Calculated properties

According to DFT-PBEsol, Fe4AsPO11 (P1) (remark: not the ground state) has an energy of formation of -1.42 eV/atom.
At the r²SCAN+rVV10 level, Ga_Si (site 2 of 3) in Ru7Ge2Si5 (P4/mmm) (dopant: Ga, 10%) shows a density of states within about 0.4 eV of the Fermi level of 0.160 states/eV per atom.
According to DFT-PBEsol, neutral V_S (site 1 of 3) in a sheet of PtNb2S6 (27 atoms per supercell) has a work function of 5.42 eV.
According to r²SCAN+D3(BJ)-ATM, CaAg2SnS4 (I-42m) has a calculated smallest direct gap of 1.442 eV.